Simulation summary

r2SCAN gives neutral antisite Mg on the Sn sublattice (site 1 of 2) in MgPb3Se6Sn2 [P3m1] (36-atom simulation cell, with respect to the elemental phases) an E_f of -1.9 eV.